rhombohedral Sb / PBE+D3(BJ) (remark: doubtful: the k-mesh, or the interpolation on it, may be too coarse) / density of states within about 0.4 eV of the Fermi level 0.197 states/eV per atom
Ti2TaWAl8 in Imm2, +1.5% uniaxial strain along [100] / DFT (PBE) / density of states within about 0.4 eV of the Fermi level 0.503 states/eV per atom
PtIrNa8O8 in No. 83, +3.6% uniaxial strain along [110] / vdW-DF2 (remark: doubtful: a missing or small moment may come from starting with too little spin, or none) / density of states within about 0.4 eV of the Fermi level 0.751 states/eV per atom
Au3Li2H6 in No. 12 / DFT (PBE) / density of states within about 0.4 eV of the Fermi level 0.102 states/eV per atom